Calculated properties

Co substituting for Si at the coincidence interface of B20 CoSi(001) with TiN(001), one antisite atom per 0.77 nm², matched at 4:9 surface cells, rotated by 0°, TiN strained by -2.4% and -2.4% by r²SCAN (remark: not checked against measurements; an idealized interface, with no sites tried inside the TiN; the host has moments that may be an artifact; the interface was relaxed in a higher electronic state; may not be fully relaxed) → surface segregation energy of an antisite defect in bulk CoSi to the CoSi fracture surface, negative if bound -0.28 eV